DFT results

orthorhombic ordered Sn$_{0.5}$Ge$_{0.5}$O$_2$ (space group Imm2)
functional: PBEsol
remark: doubtful: it includes the strain energy of another functional's geometry
total energy with respect to the Cmmm-ordered phase: -0.876 meV atom⁻¹